Compound & Case & Theory & Remark & Result \\
\hline
H at an interstitial site in amorphous In-Zn oxide (In:Zn = 5:1 at. ratio) & simulation cell of 174 atoms, sample ID 2 & r²SCAN + transition-state theory & a learned potential made the glass; the activation energy is too high, to judge by measurements & activation energy of diffusion for the defect in the +1 charge state, 100–400 °C 0.94 eV; log10 of the diffusion pre-exponential factor D_0 in cm²/s, charge state +1, 100 to 400 °C -1.9 \\
reaction Ir(MeCp)(chd)* → Ir(cyclo[CH2CHCHCHCHCH])(MeCp)* + H* on Ir(111) precovered with 1.2 (MeCp) per nm² & 1.61 nm² cell, chd: 1,3-cyclohexadiene & RPBE//rev-vdW-DF2 & any barrier to entering the layer is left out & saddle-point energy with respect to the gaseous reactant 1.39 eV \\
InGaZnO4 (amorphous, low density, 5.53 g/cm³) & Ga atom (bonded to 4 O at 1.80 to 1.95 Å), quenched sample no. 1, free of defects & HSE06 on r²SCAN geometries & such values missed their lab check; a learned potential made the glass & ⁷¹Ga quadrupolar coupling constant C_Q 26.3 MHz \\
two-atom system of uncharged He and Ar in free space & lowest-lying state found, rV(r)/(Z_1Z_2) in atomic units & scalar-relativistic r²SCAN & this method missed its lab check on noble gases' repulsion below 80 eV & screening function at an interatomic distance of 0.05 Å 0.715; screening function at an interatomic distance of 0.07 Å 0.641; screening function at an interatomic distance of 0.1 Å 0.547; screening function at an interatomic distance of 0.125 Å 0.484; screening function at an interatomic distance of 0.15 Å 0.432; screening function at an interatomic distance of 0.2 Å 0.355 \\